First-principles data

1. gaseous MoOI2: PBE0-D3(BJ) Mo-I distance (centre to ligand) 2.612 Å, Mo-O distance (centre to ligand) 1.639 Å, intrinsic atomic orbital charge on the central Mo 1.07 e, Bader charge on the central Mo 1.63 e
2. gas-phase reaction B(tBu)3 → BH(tBu)2 + Me2C=CH2: PBE0-D3(BJ) magnitude of the transition state's imaginary frequency 430 cm-1, C-H distance in the transition state (breaking bond) 1.756 Å, B-C distance in the transition state (breaking bond) 1.970 Å, B-H distance in the transition state (forming bond) 1.240 Å
3. La2Ir7 (space group R-3m), r2SCAN structure: r2SCAN meta-GGA mean Fermi velocity 2.92 ×10⁵ m/s
4. SiHN(CH3)2/HfSi(210) adsorption system (Si-terminated surface, crystal axes chosen so that b < c < a): rev-vdW-DF2 net Bader charge on the adsorbate -0.39 e, work function change on adsorption (one adsorbate per 1.07 nm²) -0.49 eV, highest harmonic wavenumber of the adsorbate 3019 cm-1